DFT results

perturbation theory (r2SCAN) gives Bi2Se2S in No. 62 an electronic dielectric constant supplied to AMSET of 14.2.
perturbation theory (r2SCAN) predicts that GaNaS2 in No. 122 has an electronic dielectric constant supplied to AMSET of 4.3.
perturbation theory (r2SCAN) predicts that CuAu-ordered AlGaAs2 in No. 115 has an electronic dielectric constant supplied to AMSET of 9.7.
perturbation theory (r2SCAN) gives GaAlTe3 in Cc an electronic dielectric constant supplied to AMSET of 8.6.
perturbation theory (r2SCAN) gives AlSiTe in No. 166 an electronic dielectric constant supplied to AMSET of 8.2.
perturbation theory (r2SCAN) predicts that Mg6Se5S in No. 12 has an electronic dielectric constant supplied to AMSET of 5.6.
perturbation theory (r2SCAN) gives defect chalcopyrite Ga2ZnS4 an electronic dielectric constant supplied to AMSET of 5.6.
perturbation theory (r2SCAN) gives stannite GaZn2CuSe4 an electronic dielectric constant supplied to AMSET of 7.7.
perturbation theory (r2SCAN) gives SrCaO4 in No. 5 an electronic dielectric constant supplied to AMSET of 3.2.
perturbation theory (r2SCAN) gives In2S3 in No. 167 an electronic dielectric constant supplied to AMSET of 7.9.
perturbation theory (r2SCAN) predicts that InNaSe2 in No. 166 has an electronic dielectric constant supplied to AMSET of 6.5.
perturbation theory (r2SCAN) gives CuAu-ordered InCuS2 in No. 115 an electronic dielectric constant supplied to AMSET of 9.0.
perturbation theory (r2SCAN) predicts that GaCsS2-mC16 has an electronic dielectric constant supplied to AMSET of 3.5.
perturbation theory (r2SCAN) predicts that Cu2CaO4 in No. 88 has an electronic dielectric constant supplied to AMSET of 8.1.
perturbation theory (r2SCAN+U) predicts that tetragonal TiPbO3 in No. 99 has an electronic dielectric constant supplied to AMSET of 5.9.
perturbation theory (r2SCAN) gives HgZnS2 in R3m an electronic dielectric constant supplied to AMSET of 7.1.